Simulation summary

Crystal; Space group; Theory; Result
LaNi₆Cu₆; Immm, No. 71; DFT (r2SCAN); "La 5d contribution to N(EF) in states per eV per La atom 0.28; La 4f contribution to N(EF) in states per eV per La atom 0.048; Ni 3d contribution to N(EF) in states per eV per Ni atom 0.82; Cu 3d contribution to N(EF) in states per eV per Cu atom 0.11"
TiNiPtIn; F4̄3m, No. 216; DFT (r2SCAN); "Ti 3d contribution to N(EF) in states per eV per Ti atom 1.38; Ni 3d contribution to N(EF) in states per eV per Ni atom 0.97; Pt 5d contribution to N(EF) in states per eV per Pt atom 0.37; In 5s contribution to N(EF) in states per eV per In atom 0.032; In 5p contribution to N(EF) in states per eV per In atom 0.34"